{"compound": "Ag₂Hg₅GeS₈", "space_group": "Cm", "method": "r2SCAN+rVV10", "formation energy from the elements [eV atom⁻¹]": -0.20}
{"compound": "Ca3Cr2O8", "space_group": "C2/c", "method": "HSE06 hybrid DFT", "formation energy from the elements [eV atom⁻¹]": -2.41}
{"compound": "beryllium sulphide", "space_group": "P4₂/mnm", "method": "r2SCAN+rVV10", "formation energy from the elements [eV atom⁻¹]": -1.17, "measured": "BeS (F-43m): formation enthalpy -56.1 kcal/mol, or -1.22 eV/atom (298 K)"}
{"compound": "CaPd", "space_group": "Cmcm", "method": "DFT (PBEsol)", "formation energy from the elements [eV atom⁻¹]": -0.62}